compound & case & functional & remark & result \\
\hline
the aqueous cleavage of the Si-Cl bond of Si(SiH3)3-Cl (a cluster model of silicon after a halogen's etch) by F⁻ & no further explicit waters, etchant at 1 mol/L, direct path with no adduct & DLPNO-CCSD(T)/CBS//B3LYP-D4 plus ωB97M-V/SMD solvation & this method missed its lab check; no saddle was found, so a constrained structure stands in for it; with so few waters the separated reactants lie too high, so the etchant seems too reactive & Gibbs energy of the transition state relative to the separated reactants (Si-F forms and Si-Cl breaks, 25 °C) 21.9 kJ/mol \\
the aqueous cleavage of the Nb-O bond of NbO(OH)2-ONbO(OH)2 (a cluster model of Nb2O5) by acid hydrolysis with H3O⁺ & 3 further explicit waters, etchant at 1 mol/L, hydrolysis & LC-ωPBE-D3(BJ)/SMD//B3LYP-D4 & this method missed its lab check; in ωB97M-V/SMD it lies below a neighboring minimum, so is no barrier from that side; includes the metal's uptake of water; the metal may hold too few waters; forms with a further bridge, which can be much lower, were left out & Gibbs energy of the transition state relative to the separated reactants (Nb-O breaks, 25 °C) 35.8 kJ/mol \\
aqueous oxidation of the Ge-Ge bond of GeH2(GeH3)-GeH3 (a cluster model of germanium) by H2O2 with HF & 3 additional explicit water molecules, 1 M preassociated etchant, single-step oxidation & ωB97M-V/SMD//B3LYP-D4 & this method missed its lab check; probably too high, as this functional overestimates saddles with a long O-O bond & Gibbs energy of the transition state relative to the separated reactants (2 Ge-O bonds form, Ge-Ge breaks, O-O breaks and H transfer, 25 °C) 170.8 kJ/mol \\
Si-Si bond oxidation by H2O2 in water (silicon cluster model Si(SiH3)2(OH)-SiH3) & no further explicit waters, etchant at 1 mol/L, one-step oxidation & DLPNO-CCSD(T)/CBS//B3LYP-D4 plus ωB97M-V/SMD solvation & this method missed its lab check; a closed shell was kept, though an open one is lower & Gibbs energy of the transition state relative to the separated reactants (2 Si-O bonds form, Si-Si breaks, O-O breaks and H transfer, 25 °C) 125.9 kJ/mol \\
aqueous oxidation of the Si-H bond of Si(SiH3)3-H (a cluster model of silicon) by H2O2 with H3O⁺ & 3 additional explicit water molecules, 1 M preassociated etchant, single-step oxidation & ωB97M-V/C-PCM//B3LYP-D4 & this method missed its lab check; probably too high, as this functional overestimates saddles with a long O-O bond & Gibbs energy of the transition state relative to the separated reactants (Si-O forms, H-O forms, Si-H breaks, O-O breaks and 2 H transfers, 25 °C) 137.3 kJ/mol \\
the aqueous cleavage of the Si-O bond of Si(CH3)3-OSi(CH3)3 by acid hydrolysis with H3O⁺ & 3 further explicit waters, etchant at 1 mol/L, direct path with no adduct & ωB97M-V/SMD//B3LYP-D4 & this method missed its lab check; a structure keeps a stray imaginary mode; probably too high, as the hydronium must stay beside the bond & Gibbs energy of the transition state relative to the separated reactants (Si-O forms and Si-O breaks, 25 °C) 83.5 kJ/mol \\
GeH(GeH3)2-H oxidation at the Ge-H bond (Ge cluster model, oxidant: H2O2, solvent: water) & no further explicit waters, etchant at 1 mol/L, one-step oxidation & ωB97M-V/SMD//B3LYP-D4 & this method missed its lab check; a closed shell was kept, though an open one is lower; probably too high, as this functional overestimates saddles with a long O-O bond & Gibbs energy of the transition state relative to the separated reactants (Ge-O forms, H-O forms, Ge-H breaks, O-O breaks and H transfer, 25 °C) 162.6 kJ/mol \\
aqueous-phase oxidative attack of H2O2 on the Ge–Ge bond of a GeH(GeH3)2-GeH3 cluster representing germanium & oxidation by a one-step mechanism, 1 mol dm⁻³ etchant, 3 explicit water molecules added & ωB97M-V/C-PCM//B3LYP-D4 & this method missed its lab check; probably too high, as this functional overestimates saddles with a long O-O bond & Gibbs energy of the transition state relative to the separated reactants (2 Ge-O bonds form, Ge-Ge breaks, O-O breaks and 4 H transfers, 25 °C) 180.0 kJ/mol \\
GeH(GeH3)2-H oxidation at the Ge-H bond (Ge cluster model, oxidant: H2SO5, solvent: water) & 3 additional explicit water molecules, 1 M preassociated etchant, single-step oxidation & ωB97M-V/SMD//B3LYP-D4 & this method missed its lab check; probably too high, as this functional overestimates saddles with a long O-O bond & Gibbs energy of the transition state relative to the separated reactants (Ge-O forms, H-O forms, Ge-H breaks and O-O breaks, 25 °C) 123.0 kJ/mol \\
the aqueous oxidation of the Ge-H bond of GeH(GeH3)2-H (a cluster model of germanium) by H2O2 with HF & 3 further explicit waters, etchant at 1 mol/L, its parts already together, one-step oxidation & ωB97M-V/C-PCM//B3LYP-D4 & this method missed its lab check; probably too high, as this functional overestimates saddles with a long O-O bond & Gibbs energy of the transition state relative to the separated reactants (Ge-O forms, H-O forms, Ge-H breaks, O-O breaks and H transfer, 25 °C) 163.3 kJ/mol \\
Ge(GeH3)3-H oxidation at the Ge-H bond (Ge cluster model, oxidant: H2O2, solvent: water) & oxidation by a one-step mechanism, 1 mol dm⁻³ etchant, 3 explicit water molecules added & ωB97M-V/C-PCM//B3LYP-D4 & this method missed its lab check; probably too high, as this functional overestimates saddles with a long O-O bond & Gibbs energy of the transition state relative to the separated reactants (Ge-O forms, H-O forms, Ge-H breaks, O-O breaks and 4 H transfers, 25 °C) 164.3 kJ/mol \\
neutral Mo–O bond hydrolysis in MoO2(OH)–OMoO2OH (MoO3 cluster model) in water & 3 extra explicit H2O, pure water, hydrolysis reaction & ωB97M-V/C-PCM//B3LYP-D4 & this method missed its lab check; in ωB97M-V/SMD it lies below a neighboring minimum, so is no barrier from that side; includes the metal's uptake of water; the metal may hold too few waters; forms with a further bridge, which can be much lower, were left out & Gibbs energy of the transition state relative to the separated reactants (Mo-O breaks, 25 °C) 14.9 kJ/mol \\